Relaxed structures from a DFT study of one Nb atom on free-standing monolayer 1H-MoSe2 with a vacancy of one Mo and all its six Se neighbours

They can include metastable forms and reference structures, such as a clean host or a free molecule. Learned potentials proposed many of the starting structures, and made any amorphous part.

A slab (Mo26NbSe48, net moment 3 μB), relaxed in r2SCAN+rVV10:
75
Lattice="14.8664 8.5831 0 -14.8664 8.5831 0 0 0 17" pbc="T T F"
Se -1.595 4.589 6.726
Se 1.586 4.583 6.718
Se -4.959 4.745 6.674
Se 4.964 4.742 6.691
Se -8.322 4.804 6.721
Se -6.66 7.646 6.722
Se -3.301 7.588 6.714
Se 0.002 7.563 6.726
Se 3.294 7.577 6.723
Se 6.644 7.646 6.714
Se -10.111 7.67 6.719
Se 10.094 7.669 6.726
Se -8.282 10.51 6.688
Se -4.915 10.524 6.723
Se -1.625 10.495 6.691
Se 1.622 10.5 6.688
Se 4.914 10.527 6.722
Se 8.277 10.504 6.675
Se -6.549 13.382 6.726
Se -3.177 13.5 6.718
Se 3.168 13.504 6.719
Se -2.996 1.729 6.767
Se 3 1.735 6.805
Se -0.003 13.7 6.805
Mo -4.921 2.841 8.281
Mo 4.92 2.841 8.3
Mo -3.31 5.641 8.348
Mo 8.326 8.627 8.348
Mo -0.001 11.483 8.3
Mo -1.252 2.605 8.354
Mo 1.244 2.625 8.37
Mo 0.002 5.628 8.382
Mo 3.303 5.62 8.355
Mo -6.633 5.711 8.363
Mo 6.635 5.728 8.368
Mo -9.995 5.77 8.379
Mo -11.976 8.356 8.371
Mo 11.984 8.364 8.354
Mo -8.35 8.632 8.353
Mo -4.958 8.581 8.362
Mo -1.644 8.555 8.368
Mo 1.639 8.565 8.367
Mo 4.955 8.585 8.362
Mo -6.599 11.463 8.367
Mo -3.216 11.495 8.355
Mo 3.215 11.497 8.353
Mo 6.604 11.471 8.363
Mo -4.874 14.349 8.382
Mo -1.652 14.776 8.37
Mo 1.642 14.776 8.371
Nb -14.861 8.58 9.063
Se -1.631 4.524 9.971
Se 1.621 4.528 9.985
Se -4.944 4.699 9.986
Se 4.952 4.706 9.989
Se -8.317 4.801 10.018
Se -3.307 7.573 10.005
Se 0.001 7.565 10.021
Se 3.3 7.569 9.999
Se -10.138 7.727 9.981
Se -6.665 7.652 9.996
Se 6.654 7.659 10.005
Se 10.132 7.732 9.971
Se -8.322 10.516 9.99
Se -4.905 10.522 9.999
Se -1.6 10.523 9.989
Se 1.597 10.53 9.99
Se 4.906 10.529 9.996
Se 8.325 10.514 9.986
Se -6.551 13.382 10.021
Se -3.111 13.498 9.985
Se 3.105 13.499 9.982
Se -1.985 1.145 10.318
Se 1.983 1.152 10.326
Se -0.007 14.873 10.325

A slab (Mo26NbSe48, net moment 3 μB), relaxed in r2SCAN+rVV10:
75
Lattice="14.8664 8.5831 0 -14.8664 8.5831 0 0 0 17" pbc="T T F"
Se -0.001 15.643 6.709
Se -3.281 7.514 6.849
Se 3.279 7.515 6.849
Se -9.943 7.556 6.805
Se -6.586 7.558 6.85
Se 6.583 7.558 6.849
Se 9.941 7.555 6.804
Se -11.841 10.257 6.834
Se 11.84 10.257 6.834
Se -1.631 10.44 6.816
Se 1.629 10.441 6.817
Se -1.596 4.547 6.852
Se 1.594 4.547 6.852
Se -4.922 4.629 6.856
Se 4.92 4.629 6.856
Se -0.001 7.52 6.855
Se -8.301 10.421 6.862
Se 8.299 10.421 6.861
Se -4.895 10.472 6.87
Se 4.893 10.473 6.87
Se -6.57 13.299 6.856
Se 6.568 13.3 6.856
Se -3.04 13.495 6.885
Se 3.039 13.495 6.886
Nb -0.001 0.244 8.498
Mo -1.394 2.652 8.502
Mo 1.393 2.652 8.502
Mo -6.595 5.633 8.5
Mo -3.271 5.585 8.5
Mo -0.001 5.58 8.5
Mo 3.269 5.586 8.5
Mo 6.593 5.634 8.499
Mo -11.595 8.333 8.503
Mo 11.593 8.332 8.502
Mo -8.253 8.515 8.501
Mo -4.915 8.514 8.5
Mo -1.643 8.51 8.5
Mo 1.641 8.51 8.5
Mo 4.913 8.515 8.5
Mo 8.251 8.515 8.5
Mo -10.022 11.302 8.5
Mo -0.002 11.275 8.5
Mo 10.02 11.301 8.5
Mo -6.602 11.392 8.5
Mo -3.179 11.445 8.5
Mo 3.177 11.446 8.501
Mo 6.6 11.392 8.5
Mo -4.882 14.278 8.5
Mo 4.88 14.278 8.501
Mo -1.827 15.082 8.501
Mo 1.825 15.082 8.502
Se -1.596 4.548 10.149
Se 1.594 4.549 10.149
Se -4.922 4.629 10.143
Se 4.921 4.63 10.143
Se -0.001 7.52 10.145
Se 6.583 7.557 10.15
Se -8.301 10.422 10.139
Se 8.299 10.421 10.138
Se -4.895 10.472 10.13
Se 4.893 10.472 10.13
Se -6.571 13.299 10.144
Se 6.569 13.299 10.144
Se -3.041 13.494 10.116
Se 3.04 13.494 10.117
Se -3.281 7.514 10.15
Se 3.279 7.515 10.15
Se -9.941 7.555 10.199
Se -6.585 7.557 10.151
Se 9.939 7.554 10.198
Se -11.838 10.259 10.168
Se 11.837 10.258 10.167
Se -1.631 10.44 10.184
Se 1.628 10.441 10.183
Se -0.001 15.647 10.291

A slab (Mo26Se48), relaxed in r2SCAN+rVV10:
74
Lattice="14.8664 8.5831 0 -14.8664 8.5831 0 0 0 17" pbc="T T F"
Se -1.609 4.654 6.8
Se 1.544 4.694 6.833
Se -4.968 4.755 6.804
Se -10.005 7.61 6.817
Se 10.013 7.618 6.8
Se 8.247 10.477 6.805
Se 3.256 13.412 6.817
Se -3.311 13.451 6.833
Se 2.947 1.701 6.934
Se 4.862 4.7 6.876
Se 8.218 4.767 6.875
Se -6.652 7.645 6.857
Se -3.316 7.617 6.868
Se -0.037 7.635 6.875
Se 3.246 7.606 6.873
Se 6.594 7.615 6.869
Se -8.375 10.487 6.878
Se -4.982 10.521 6.873
Se 4.902 10.49 6.857
Se -1.657 10.575 6.876
Se 1.579 10.561 6.878
Se 6.586 13.343 6.852
Se -0.017 13.733 6.934
Se 11.747 10.364 7.058
Mo 9.898 11.431 8.399
Mo 4.792 2.79 8.517
Mo -1.303 2.889 8.486
Mo 1.243 2.902 8.495
Mo -3.304 5.637 8.482
Mo -6.615 5.716 8.497
Mo -0.057 5.689 8.528
Mo 3.216 5.666 8.519
Mo 6.548 5.695 8.519
Mo 9.893 5.757 8.528
Mo 11.695 8.236 8.487
Mo -11.662 8.268 8.503
Mo -8.34 8.569 8.512
Mo -4.986 8.588 8.511
Mo -1.676 8.617 8.519
Mo 1.606 8.61 8.523
Mo 4.918 8.576 8.512
Mo 8.315 8.595 8.482
Mo -6.671 11.44 8.523
Mo 6.591 11.422 8.497
Mo -3.317 11.517 8.519
Mo 3.258 11.49 8.512
Mo -0.038 11.59 8.517
Mo 4.917 14.307 8.507
Mo 1.857 14.517 8.504
Mo -1.91 14.608 8.495
Se 14.202 8.946 8.671
Se 2.936 1.704 10.084
Se -4.944 4.688 10.118
Se -3.325 7.585 10.141
Se 6.618 7.639 10.141
Se 8.317 10.49 10.118
Se 6.596 13.337 10.148
Se -0.025 13.74 10.084
Se -1.666 4.593 10.196
Se 1.538 4.669 10.195
Se 4.862 4.701 10.162
Se 8.212 4.772 10.175
Se -10.013 7.609 10.2
Se -6.649 7.628 10.157
Se -0.045 7.637 10.174
Se 3.254 7.607 10.165
Se 10.038 7.699 10.196
Se -8.379 10.479 10.158
Se -4.979 10.514 10.165
Se 4.918 10.496 10.157
Se -1.658 10.574 10.162
Se 1.584 10.569 10.158
Se 3.253 13.419 10.2
Se -3.293 13.469 10.196
